Simulation summary

Task: estimate the r²SCAN+D3(BJ) result for TiSn3SSe7 (Pm) (-2.4% biaxial strain in the (001) plane).
Answer: reflectance at 589 nm 28.98 %, refractive index n (λ = 589 nm) 3.088, extinction coefficient k at 589 nm 0.825, refractive index n (λ = 193 nm) 2.031 and extinction coefficient k at 193 nm 2.370